First-principles data

| Compound | Symmetry | Case | Functional | Remark | Result |
|---|---|---|---|---|---|
| AlTi2C | P6_3/mmc, hexagonal | (0001) facet, MAX-phase structure, 27.4 Å slab, relaxed in the 1×1 cell, cut between atomic planes 2.28 Å apart, with Ti outermost on one side and Al on the other, on the side cut with Al outermost, for the outermost Al atom | r2SCAN | r2SCAN probably overstates the clean faces' magnetism | outward relaxation relative to the bulk-terminated position -0.06 Å; lateral atomic relaxation from the bulk-truncated position 0.00 Å; net Bader charge -0.40 e; d_min(Al-Ti) 2.839 Å; site-resolved magnetic moment 0.00 μB |
| LiNbO3 | R3c | (10-10) surface, LiNbO3-type structure, 13.3 Å slab, relaxed in the 1×1 cell, cut between atomic planes 1.13 Å apart, with O outermost on both sides, on one of the slab's two faces, for the Li atom 0.76 Å below the outermost atom | r2SCAN | a lower magnetic state may have been missed; a lower structure may be missing; may depend on the slab's thickness | outward relaxation relative to the bulk-terminated position 0.19 Å; lateral atomic relaxation from the bulk-truncated position 0.16 Å; net Bader charge 0.91 e; d_min(Li-O) 1.902 Å |
| Al2Cu | I4/mcm, tetragonal | (101) facet, C16 structure type, 18.7 Å slab optimized with 1×1 in-plane periodicity, bulk cut between planes spaced 1.20 Å to expose aluminum on each face, copper atom 2.15 Å deeper than the outermost atom | r2SCAN | - | outward relaxation relative to the bulk-terminated position -0.07 Å; lateral atomic relaxation from the bulk-truncated position 0.03 Å; net Bader charge -2.20 e; nearest-neighbor Cu-Cu distance 2.409 Å |
| TiC | Fm-3m, cubic | (211) facet, 15.9 Å slab, relaxed in the 1×1 cell, a cut that shares one atomic plane's atoms between the two sides, with C outermost on one side and Ti on the other, on the side cut with Ti outermost, for the C atom 0.66 Å below the outermost atom | r2SCAN | may depend on the slab's thickness; r2SCAN probably overstates the clean faces' magnetism; the clean faces are a reconstruction, which may need heat to form | outward relaxation relative to the bulk-terminated position 0.06 Å; lateral atomic relaxation from the bulk-truncated position 0.01 Å; net Bader charge -1.84 e; d_min(C-Ti) 2.025 Å; site-resolved magnetic moment 0.05 μB |